P₂Se₇ [P1̄, triclinic] / r2SCAN + SOC / SOC-induced valence-band spin splitting 0.00 meV / k-linear spin-splitting coefficient of the valence band 0.00 eV Å / spin splitting Δ_CB 0.00 meV / spin-splitting strength α in the conduction band 0.00 eV Å
Pd₇Ag₅ [Pmm2, orthorhombic] / r2SCAN / average Pd Bader charge -0.08 e / average Ag Bader charge 0.12 e
Ca3Ag8Ga3 [Immm] / r2SCAN / DOS at E_F 0.45 per eV per atom
ScFeP [P6̄2m, hexagonal] / r2SCAN / compression modulus 129 GPa
Rb2MnBr3Cl [Ama2] / HSE06 / max abs(m) in Mn atomic spheres 4.34 Bohr magnetons
YCoSb [Pnma, orthorhombic] / r2SCAN / cell volume per atom 20.2 Å3/atom
Rb₂VTeSe₂ [C2/m, monoclinic] / r2SCAN+rVV10 / m_e* at 20° from the ab-plane normal 1.6 m_e / electron effective mass at 2° from [101̄] 3.2 m_e / electron effective mass m_e* along the b direction 5.3 m_e
PuRhH₅ [Immm, orthorhombic] / r2SCAN / net magnetization 0.73 Bohr magnetons per atom